Simulation summary

Crystal & Symmetry & Case & Theory & Remark & Result \\
\hline
Fe4NiPtB6 & Amm2, No. 38 & 1 + 1 superlattice & MACE-MPA-0 (machine-learned potential) & doubtful: it relaxed to a cell whose proportions differ from the given one's by over 8% & shear modulus (Hill average) 95.81 GPa; Young's modulus (Hill average) 254.3 GPa; highest zone-centre vibration of the computed cell 724.5 cm⁻¹ \\
CaH2 & Fm-3m, No. 225 & - & r²SCAN+D3(BJ) & - & shear modulus (Hill average) 33.86 GPa; Young's modulus (Hill average) 81.47 GPa; elastic constant C11 96.90 GPa; elastic constant C12 20.11 GPa; elastic constant C44 31.14 GPa; Poisson's ratio (Hill average) 0.203 \\
Ti2Cr2CN3 & Cmmm & 1 + 1 superlattice & MACE-MPA-0 (machine-learned potential) & - & shear modulus (Hill average) 116.0 GPa; Young's modulus (Hill average) 297.2 GPa; highest zone-centre vibration of the computed cell 529.2 cm⁻¹; Poisson's ratio (Hill average) 0.282; longitudinal speed of sound in a polycrystal 7.958 km/s; transverse speed of sound in a polycrystal 4.388 km/s \\
HfZrCoP & P-1 & 2 + 2 superlattice & MACE-MPA-0 (machine-learned potential) & - & shear modulus (Hill average) 66.50 GPa; Young's modulus (Hill average) 172.0 GPa; Poisson's ratio (Hill average) 0.293; longitudinal speed of sound in a polycrystal 4.977 km/s; transverse speed of sound in a polycrystal 2.693 km/s; elastic Debye temperature 353.0 K \\
TaNbAsP & Imm2, No. 44 & 1 + 1 superlattice & SevenNet-0 (machine-learned potential) & - & shear modulus (Hill average) 60.39 GPa; Young's modulus (Hill average) 162.1 GPa; highest zone-centre vibration of the computed cell 334.5 cm⁻¹ \\
Al2PAs & R3m, No. 160 & - & MACE-MPA-0 (machine-learned potential) & - & shear modulus (Hill average) 39.02 GPa; Young's modulus (Hill average) 102.4 GPa; elastic constant C11 152.0 GPa; elastic constant C12 64.48 GPa; elastic constant C13 55.80 GPa; elastic constant C33 162.3 GPa \\
Mg4S2SeTe & Pm, No. 6 & - & PET-MAD-S 1.6 (machine-learned potential) & - & shear modulus (Hill average) 16.97 GPa; Young's modulus (Hill average) 45.60 GPa; highest zone-centre vibration of the computed cell 350.1 cm⁻¹; Poisson's ratio (Hill average) 0.344; longitudinal speed of sound in a polycrystal 4.929 km/s; transverse speed of sound in a polycrystal 2.407 km/s \\
AlInGaP2As & Pmm2, No. 25 & 1 + 1 superlattice & PET-MAD-S 1.6 (machine-learned potential) & - & shear modulus (Hill average) 38.94 GPa; Young's modulus (Hill average) 98.42 GPa; Poisson's ratio (Hill average) 0.264; Vickers hardness (empirical estimate) 5.881 GPa; longitudinal speed of sound in a polycrystal 5.367 km/s; transverse speed of sound in a polycrystal 3.041 km/s \\
Sc4AlGaN6 & Pmmm, No. 47 & 1 + 1 superlattice & PET-MAD-S 1.6+D3(BJ) (machine-learned potential) & - & shear modulus (Hill average) 155.9 GPa; Young's modulus (Hill average) 375.5 GPa \\
LiAgTa2O6 & R32, No. 155 & 1 + 1 superlattice & MACE-MPA-0 (machine-learned potential) & - & shear modulus (Hill average) 80.60 GPa; Young's modulus (Hill average) 206.7 GPa; highest zone-centre vibration of the computed cell 891.5 cm⁻¹; Poisson's ratio (Hill average) 0.282; longitudinal speed of sound in a polycrystal 5.738 km/s; transverse speed of sound in a polycrystal 3.163 km/s \\
In2AlGaAsSb3 & Pm, No. 6 & 2 + 2 superlattice & MACE-MPA-0+D3(BJ) (machine-learned potential) & - & shear modulus (Hill average) 21.07 GPa; Young's modulus (Hill average) 55.67 GPa; Poisson's ratio (Hill average) 0.321; Vickers hardness (empirical estimate) 3.181 GPa; longitudinal speed of sound in a polycrystal 3.887 km/s; transverse speed of sound in a polycrystal 1.994 km/s \\
KNaLi2Te2 & Pccm & 2 + 2 superlattice & MACE-MPA-0+D3(BJ) (machine-learned potential) & - & shear modulus (Hill average) 12.87 GPa; Young's modulus (Hill average) 33.25 GPa \\
CoNiSi2Ge2 & R3m & 2 + 2 superlattice & MACE-MPA-0 (machine-learned potential) & - & shear modulus (Hill average) 49.29 GPa; Young's modulus (Hill average) 132.7 GPa; highest zone-centre vibration of the computed cell 353.6 cm⁻¹; Poisson's ratio (Hill average) 0.346; longitudinal speed of sound in a polycrystal 5.831 km/s; transverse speed of sound in a polycrystal 2.832 km/s \\
ZrTiCr2N4 & P4/mmm & 1 + 1 superlattice & PET-OMat-S (machine-learned potential) & - & shear modulus (Hill average) 120.3 GPa; Young's modulus (Hill average) 298.2 GPa; elastic constant C11 367.3 GPa; elastic constant C12 128.5 GPa; elastic constant C13 83.08 GPa; elastic constant C33 395.2 GPa \\
Ti2TaNbCu2Ru2 & Pmm2, No. 25 & 2 + 2 superlattice & MACE-MPA-0 (machine-learned potential) & - & shear modulus (Hill average) 43.77 GPa; Young's modulus (Hill average) 121.1 GPa; Poisson's ratio (Hill average) 0.384; longitudinal speed of sound in a polycrystal 4.904 km/s; transverse speed of sound in a polycrystal 2.131 km/s; elastic Debye temperature 290.2 K \\
CoNiCu2 & P4mm, No. 99 & - & EAM (force field) & - & shear modulus (Hill average) 64.05 GPa; Young's modulus (Hill average) 166.2 GPa; elastic constant C11 251.9 GPa; elastic constant C12 53.37 GPa; elastic constant C13 111.7 GPa; elastic constant C33 177.6 GPa \\